Ga3Yb (P63/mmc) | r²SCAN | ρ_calc 8.38 g/cm3 | E_hull (compound itself excluded from the hull) 30 meV per atom | energy of cohesion 3.12 eV atom⁻¹ | DOS at the Fermi level 0.72 per eV per atom
Pt2Ga2Sn (P-3m1) | GGA-PBEsol | ρ_calc 11.67 g/cm3 | DOS at the Fermi level 0.37 per eV per atom
CaCu2NaP2 (P-3m1) | r²SCAN | ρ_calc 3.77 g/cm3 | E_hull (compound itself excluded from the hull) 11 meV per atom | energy of cohesion 3.65 eV atom⁻¹ | DOS at the Fermi level 0.19 per eV per atom
Ba2Pt (Pa-3) | r²SCAN | ρ_calc 6.53 g/cm3 | E_hull (compound itself excluded from the hull) 58 meV per atom | energy of cohesion 3.92 eV atom⁻¹ | DOS at the Fermi level 0.41 per eV per atom
Ba2CaF6 (P-3m1) | r²SCAN | ρ_calc 4.48 g/cm3 | E_hull (compound itself excluded from the hull) 49 meV per atom | energy of cohesion 5.43 eV atom⁻¹
Ca3Pd4Ge4 (I-43m) | r²SCAN | ρ_calc 6.10 g/cm3 | energy of cohesion 4.17 eV atom⁻¹ | DOS at the Fermi level 0.466 per eV per atom
Chevrel-phase LaMo6Se8 | r2SCAN+rVV10 | ρ_calc 7.13 g/cm3 | E_hull (compound itself excluded from the hull) -12 meV per atom | energy of cohesion 5.02 eV atom⁻¹ | DOS at the Fermi level 0.60 per eV per atom
DyPd2Tl (Fm-3m) | r²SCAN | ρ_calc 12.32 g/cm3 | E_hull (compound itself excluded from the hull) 35 meV per atom | DOS at the Fermi level 0.48 per eV per atom
half-Heusler MgPtSn | r²SCAN | ρ_calc 8.99 g/cm3 | E_hull (compound itself excluded from the hull) -35 meV per atom | energy of cohesion 4.28 eV atom⁻¹ | DOS at the Fermi level 0.41 per eV per atom
CaGeHNi (P4/nmm) | GGA-PBEsol | ρ_calc 4.87 g/cm3 | DOS at the Fermi level 0.35 per eV per atom
H2KPt (P4/mmm) | r²SCAN | ρ_calc 6.91 g/cm3 | E_hull (compound itself excluded from the hull) 116 meV per atom | energy of cohesion 3.13 eV atom⁻¹ | DOS at the Fermi level 0.11 per eV per atom
AlBOs (Cmcm) | r²SCAN | ρ_calc 11.27 g/cm3 | E_hull (compound itself excluded from the hull) 407 meV per atom | energy of cohesion 5.99 eV atom⁻¹ | DOS at the Fermi level 0.33 per eV per atom
AlLiTe2 (Ibam) | r2SCAN+rVV10 | ρ_calc 4.12 g/cm3 | energy of cohesion 3.37 eV atom⁻¹
NbS2Cl2 (C2/m) | r2SCAN+rVV10 | ρ_calc 3.50 g/cm3 | E_hull (compound itself excluded from the hull) -58 meV per atom | energy of cohesion 4.39 eV atom⁻¹ [experimental value: density = 3.45 g/cm³ (monoclinic, X-ray density)]
Lu3ScTe6 (C2/m) | r²SCAN | ρ_calc 6.87 g/cm3 | energy of cohesion 4.58 eV atom⁻¹
LiMgSb2Y (P3m1) | r²SCAN | ρ_calc 4.56 g/cm3 | E_hull (compound itself excluded from the hull) 33 meV per atom | energy of cohesion 3.45 eV atom⁻¹
AgCs2F6Rh (Fm-3m) | r2SCAN+rVV10 | ρ_calc 5.81 g/cm3 | E_hull (compound itself excluded from the hull) -37 meV per atom | energy of cohesion 3.90 eV atom⁻¹
AcAu3Ba2Si3 (P63/mmc) | r2SCAN+rVV10 | ρ_calc 8.29 g/cm3 | E_hull (compound itself excluded from the hull) 24 meV per atom | energy of cohesion 4.54 eV atom⁻¹ | DOS at the Fermi level 0.48 per eV per atom
Cu2LiSn (P63/mmc) | GGA-PBE | ρ_calc 6.77 g/cm3 | E_hull (compound itself excluded from the hull) 1 meV per atom | energy of cohesion 3.15 eV atom⁻¹ | DOS at the Fermi level 0.23 per eV per atom
MgSb2O6 (P-31m) | r2SCAN+rVV10 | ρ_calc 5.82 g/cm3 | E_hull (compound itself excluded from the hull) 76 meV per atom | energy of cohesion 4.67 eV atom⁻¹ [experimental value: MgSb2O6 (bystromite, P42/mnm): density = 5.7 g/cm³]
Pb3Sb (Cmcm) | r²SCAN | ρ_calc 9.91 g/cm3 | E_hull (compound itself excluded from the hull) 67 meV per atom | energy of cohesion 2.72 eV atom⁻¹ | DOS at the Fermi level 0.47 per eV per atom
Cu3K3Sb2 (I-43m) | r2SCAN+rVV10 | ρ_calc 4.04 g/cm3 | E_hull (compound itself excluded from the hull) 231 meV per atom | energy of cohesion 2.72 eV atom⁻¹
normal spinel Fe2O4Zn | r2SCAN+U | ρ_calc 5.31 g/cm3 | E_hull (compound itself excluded from the hull) 0 meV per atom [experimental value: density = 5.21 g/cm³ (franklinite)]
AuCu3-type In3Y | r²SCAN | ρ_calc 7.31 g/cm3 | E_hull (compound itself excluded from the hull) -97 meV per atom | DOS at the Fermi level 0.48 per eV per atom
Pd4Se (P-421c) | r²SCAN | ρ_calc 10.60 g/cm3 | E_hull (compound itself excluded from the hull) -8 meV per atom | energy of cohesion 3.96 eV atom⁻¹ | DOS at the Fermi level 0.45 per eV per atom [experimental value: density = 10.74 g/cm³ (pycnometry)]
Ni2Ge (Pnma) | r²SCAN | ρ_calc 9.10 g/cm3 | E_hull (compound itself excluded from the hull) 3 meV per atom | energy of cohesion 4.65 eV atom⁻¹ | DOS at the Fermi level 0.51 per eV per atom
Ca3Ga7Zn4 (Immm) | r²SCAN | ρ_calc 5.49 g/cm3 | E_hull (compound itself excluded from the hull) 57 meV per atom | energy of cohesion 2.67 eV atom⁻¹ | DOS at the Fermi level 0.28 per eV per atom
CaCu5-type Co5Y | r²SCAN | ρ_calc 7.72 g/cm3 | E_hull (compound itself excluded from the hull) 24 meV per atom | energy of cohesion 4.70 eV atom⁻¹ | DOS at the Fermi level 1.35 per eV per atom [experimental value: density = 7.58 g/cm³ (CaCu5 type)]
LiPt2Tb (Fm-3m) | GGA-PBEsol | ρ_calc 13.19 g/cm3 | DOS at the Fermi level 0.30 per eV per atom
BaNbO2N (P4mm) | r2SCAN+rVV10 | ρ_calc 6.37 g/cm3 | energy of cohesion 6.49 eV atom⁻¹
NaSbZn (P4/nmm) | r2SCAN+rVV10 | ρ_calc 4.89 g/cm3 | E_hull (compound itself excluded from the hull) 11 meV per atom | energy of cohesion 2.26 eV atom⁻¹ | DOS at the Fermi level 0.08 per eV per atom
Ti2Pd2In (P4/mbm) | r²SCAN | ρ_calc 8.26 g/cm3 | E_hull (compound itself excluded from the hull) 7 meV per atom | DOS at the Fermi level 0.71 per eV per atom